Calculations on Al2Cu [P2/m] with LAK yield a near-Fermi-level density of states (DOS, window half-width ≈ 0.4 eV) of 0.295 states/eV per atom.
Calculations on a neutral Mo vacancy (V_Mo) in CrMoCN [P-6m2] (32-site supercell) with GGA-PBEsol yield a near-Fermi-level density of states (DOS, window half-width ≈ 0.4 eV) of 0.378 states/eV per atom.
With GGA-PBE, we obtain for W substituting for Mo in Mo2GaC MAX phase [P63/mmc] (25% W) a near-Fermi-level density of states (DOS, window half-width ≈ 0.4 eV) of 0.584 states/eV per atom.
With GGA-PBE, we obtain for a Ni substitutional (Ni_Fe) in iron [I4/mmm] (biaxial ε_∥ = +3% on (001), 6.25% Ni) a near-Fermi-level density of states (DOS, window half-width ≈ 0.4 eV) of 0.927 states/eV per atom, a spin polarisation near the Fermi level of -4.35 %, a total magnetization of the cell of 37.17 μ_B and a maximum site-projected spin moment of 2.476 μ_B.